At the HSE06 level, W on Hf's site near the interface of monoclinic HfO2(001) on amorphous SiO2 (1.1 Å into the monoclinic HfO2 from interface 2, at a site bonded to 7 O) (remark: one site in one model; one charge is only metastable; includes a wider rearrangement of the stack; this method missed its lab check) shows a vertical -3→-2 transition level above the VBM of monoclinic HfO2 of 4.59 eV, an energy gained by relaxing the defect in charge state -2 from the geometry of charge state -3 of 1.15 eV and a ΔQ = (Σ mi ΔR_i²)^½ between charge states -2 and -3 of 2.7 amu^½ Å.